HSE06 on r2SCAN geometries predicts that an O atom (bonded to 2 Ga and 1 Zn; 3.82 Å from the defect) at an O vacancy (charge 0; the missing O was bonded to 2 Ga and 1 Zn; nearest metals Ga at 1.6 Å, Ga at 1.6 Å, Zn at 2.0 Å, Zn at 3.8 Å and In at 3.8 Å) in amorphous InGaZnO4 (a-InGaZnO4) (remark: such values missed their lab check; a learned potential made the glass) has a quadrupole coupling C_Q of ¹⁷O of 4.32 MHz. DFT (r2SCAN) gives an O atom (bonded to 1 In and 2 Ga at 1.84 to 2.25 Å) in In-Ga-Zn oxide (amorphous, 1:4:1 metal atomic ratio) (quenched structure 2, no defects) (remark: such values missed their lab check; a learned potential made the glass) a quadrupole coupling C_Q of ¹⁷O of -5.32 MHz and a field-gradient asymmetry η of 0.72.